First-principles data

* ordered NbS0.75SeTe0.25 (Cm, monoclinic): r²SCAN+D3(BJ) volume per atom 21.9 A^3/atom
* ordered In0.5Ga0.5S (R3m, rhombohedral), sheet, 1 layer thick: PBE+D3(BJ) energy of cleavage 0.30 J/m^2
* ThCr2Si2-type Zn2BaP2, (100) facet, 7.9 Å thick film: r2SCAN CBM depth below vacuum 3.30 eV
* BiSb3S3Te3 (Cm), sheet, 1 layer: LDA (remark: doubtful) CBM depth below vacuum 4.71 eV
* AgKSiO3 (C2/c, monoclinic): MACE-MPA-0 (machine-learned potential) volume per atom 15.4 A^3/atom
* GeTiO3 (R-3, rhombohedral), sheet, 1 layer thick: LDA CBM depth below vacuum 4.13 eV
* silver gallium oxide (AgGaO2) (P3m1, trigonal), (11-20) facet, 7.7 Å thick film: MACE-MPA-0 (machine-learned potential) E_surf -0.22 J/m^2
* iridium molybdenum oxide (IrMoO5) (Amm2, orthorhombic), neutral missing oxygen atom (next to 1 Ir and 1 Mo), biaxial ε_∥ = +1.2%, (001) plane in the ordered lattice's basis, cell size 28 atoms: PBEsol average displacement of first-nearest-neighbor atoms away from the defect site 0.038 Å, greatest distance moved by any host atom 0.484 Å
* ordered In0.5Al0.5N (P3m1, trigonal), (11-20) facet, 9.8 Å thick film: PBEsol+D3 calculated bandgap 1.08 eV; vs observed: In0.5Al0.5N (alloy, wurtzite, P63mc): optical gap 2.56 eV (film, sputtered on sapphire, degenerate n-type 10^20-10^21 cm-3, Burstein-Moss shifted)
* potassium silver gold phosphide (K4AgAuP2) (C2/m, monoclinic): PBE+D3(BJ) volume per atom 26.7 A^3/atom
* chromium telluride (Cr5Te8) (C2/m, monoclinic), chromium-site titanium (7-fold site), 1 out of 10: LDA cell length a 11.41 Å, b-axis lattice constant 7.682 Å, lattice constant c 8.728 Å, mean distance between the dopant and its 7 nearest neighbours 2.749 Å, volumetric strain based on volume per atom 0.593 %
* Sc3Ga2AlN6 (Cm), S substituting for N (site 4 of 6), 1 in 18: PBE (remark: doubtful: the moment doesn't fit the electron count, so bands are partly filled on this k-mesh) total spin magnetic moment of the cell 0.782 μB, largest on-site spin moment 0.077 μB
* TaNb2N3 (R32), (10-10) surface, 7.3 Å film: PBEsol average nearest-neighbor distance 2.129 Å, slab thickness between the outermost nuclei 5.703 Å, separation of the closest pair of atoms 2.033 Å
* bcc Fe: PBE+rVV10L net magnetization 2.17 Bohr magnetons per atom; vs observed: saturation moment per atom 2.2 μB (bulk)
* Al4P3As (Cm): revTPSS calculated largest energy gap near the Fermi level 1.454 eV, calculated energy gap between occupied and unoccupied states 1.454 eV
* barium platinum antimonide (BaPtSb) (P-6m2, hexagonal), neutral interstitial antimony, 24-atom supercell: LAK density of states within about 0.4 eV of the Fermi energy 0.385 states/eV per atom
* indium gallium aluminum phosphide (InGaAlP3) (Imm2, orthorhombic), (010) facet, 5.9 Å thick film: r2SCAN calculated bandgap 0.71 eV
* tantalum molybdenum selenide (TaMoSe4) (P-3m1, trigonal), selenium-site phosphorus (site 2 of 4), 1 out of 24: r²SCAN+D3(BJ) density of states within about 0.4 eV of the Fermi energy 0.333 states/eV per atom
* tungsten sulfide (WS2), sheet: PBEsol ionization potential 5.75 eV
* Li3PS4 (I-42m, tetragonal): HSE06@PBE calculated largest energy gap near the Fermi level 4.003 eV, calculated energy gap between occupied and unoccupied states 4.003 eV
* ordered Ta0.5Nb0.5 (Cmme, orthorhombic), (010) facet, 4.7 Å thick film: PBE average nearest-neighbor distance 2.708 Å, slab thickness between the outermost nuclei 2.169 Å, separation of the closest pair of atoms 2.687 Å
* aluminum arsenide (AlAs) (Pa-3, cubic), (001) facet, 3.5 Å thick film: MACE-MPA-0+D3(BJ) (machine-learned potential) E_surf 0.67 J/m^2
* TaVO5 (Pnma), Sn substituting for Ta, 1 in 4: WC (remark: doubtful: it includes the strain energy of another functional's geometry) substitutional energy 7.51 eV
* indium gallium sulfide (InGaS3) (R3c, rhombohedral), (11-20) facet, 12.7 Å thick film: r²SCAN+D3(BJ) (remark: doubtful: the cells may differ in a second way, such as a distortion that only some of them made, so their differences needn't come from the stated change) E_surf 0.36 J/m^2